First-principles data

BaAgAs (P6$_{3}$/mmc) was studied in HSEsol, where its energy of formation equals -0.9 eV per atom.